Simulation summary

[r2SCAN+rVV10 with HSE06 band edges] trigonal Ra2SrSe3 (P-3m1), Li_Sr (remark: further charges may be stable): transition level above valence band (0/-1) = 0.74 eV, transition level below conduction band (0/-1) = 2.22 eV
[HSE06] orthorhombic Mg3Nb2O8 (Cmce), Cl_O, 8f site at (0, 0.0, 0.24) (remark: further charges may be stable): transition level above valence band (+1/0) = 4.92 eV, transition level below conduction band (+1/0) = 1.19 eV
[r²SCAN] Y2Mg3Ag2 (C2/m), (010) surface, ending in Y2Mg3Ag2 over Y2Mg3Ag2: work function = 3.6 eV
[r2SCAN+rVV10] ZnMn2Te4 (Fd-3m): volume = 27 Å³ per atom
[HSE06] CrSbO2F6 (P-1): computed layer band gap = 2.85 eV
[r²SCAN] Na3AlH6 (P21/c), (010) surface, ending in H over H and NaH: computed gap at face = 3.54 eV
[r2SCAN+rVV10 with HSE06 band edges] cubic ordered GaSb0.25As0.75 (P-43m), O_Sb: transition level above valence band (+1/-1) = 0.57 eV, transition level below conduction band (+1/-1) = 0.26 eV
[r2SCAN with HSE06 band edges] BiTeO4 (C2), N on O's site, site 4c at 0.1 0.3 0.36: unpaired electrons (charge +1) = 2, unpaired electrons (charge 0) = 1, unpaired electrons (charge -1) = 0.00
[r²SCAN] (0001)-oriented hexagonal La3IrAl3Si2 surface (P-62m), terminated by Al3Si2 over La3Ir and, on the other side, terminated by La3Ir over Al3Si2: mean surface energy = 1.65 J/m², mean tensile surface stress averaged over directions = 2.4 N/m
[r2SCAN+rVV10] (110)-oriented orthorhombic Ag2SnTeS2 surface (Cmc21), terminated by AgSnTeS over Ag: surface energy = 0.4 J/m²
[r²SCAN] Ag3P11 (Cm), (20-1) surface, ending in 2 P over Ag, from the bulk band edges: ionization potential = 4.8 eV
[r²SCAN] (103)-oriented tetragonal MoB surface, terminated by Mo over Mo and B: tensile surface stress averaged over directions = 3.3 N/m
[r2SCAN+rVV10] HgC4N3H5Cl2 (P21/m), (011) surface, ending in Cl (out of HCl2) over Hg, from the bulk band edges: electron affinity = 3.8 eV
[r2SCAN+rVV10] monoclinic AuAsTe4 (C2/m): nearest neighbours (Au–Te) = 2.82 Å, nearest neighbours (As–Te) = 2.89 Å
[r2SCAN with HSE06 band edges] Ga3AlP4 (I-42m), Ga vacancy, site 4d at 0 0.5 0.25, in the growth that favours it most: formation energy with Fermi level at valence band top (charge +3) = 1.55 eV, formation energy with Fermi level at valence band top (charge +2) = 2.15 eV, formation energy with Fermi level at valence band top (charge +1) = 2.49 eV, formation energy with Fermi level at valence band top (charge 0) = 3.85 eV, formation energy with Fermi level at valence band top (charge -1) = 4.66 eV, formation energy with Fermi level at valence band top (charge -2) = 5.48 eV
[r2SCAN with HSE06 band edges] tetragonal SrCuTeF (P4/nmm), F_Te: unpaired electrons (charge +1) = 0.00, unpaired electrons (charge -1) = 0.00, unpaired electrons (charge -2) = 1, unpaired electrons (charge -3) = 0.00
[DD-RSH-CAM] trigonal ordered Mg0.5Cd0.5Te (P3m1), Cd_Te, Wyckoff position 1a (0, 0, 0.63): transition level above valence band (+2/+1) = 1.64 eV, transition level below conduction band (+2/+1) = 1.15 eV, transition level above valence band (+1/0) = 1.65 eV, transition level below conduction band (+1/0) = 1.14 eV, transition level above valence band (0/-1) = 2.53 eV, transition level below conduction band (0/-1) = 0.26 eV
[HSE06] monoclinic ordered Ga0.125Al0.875N (Cm), Mg_Al, Wyckoff position 2a (0.09, 0, 0.67) (remark: further charges may be stable): transition level above valence band (0/-1) = 0.68 eV, transition level below conduction band (0/-1) = 4.55 eV
[r²SCAN] (110)-oriented cubic CuCr2Se4 surface (Fd-3m), terminated by half a layer of Se over CuCrSe2: work function = 5.7 eV
[HSE06] trigonal ordered Cd0.5Zn0.5Te (P3m1), Li_Cd: transition level above valence band (0/-1) = 0.08 eV, transition level below conduction band (0/-1) = 1.61 eV
[HSE06] ZnGe0.625Si0.375P2 (I-42d), random solid solution: gaps to the conduction edge at other points (zone-boundary point k = (0.5, 0.5, 0)) = 2.28 eV
[HSE06] monoclinic SI2O6 (C2/c), N_O, 8f site at (0.22, 0.49, 0.14): transition level above valence band (+1/0) = 0.46 eV, transition level below conduction band (+1/0) = 2.62 eV, transition level above valence band (0/-1) = 1.39 eV, transition level below conduction band (0/-1) = 1.70 eV
[r²SCAN] (010)-oriented orthorhombic CaAgVO4 surface (Pnma), terminated by O over CaAgVO2: tensile surface stress averaged over directions = 0.6 N/m
[r2SCAN+rVV10] monoclinic PuSbI6 (C2): net magnetic moment = 0.6 μB per atom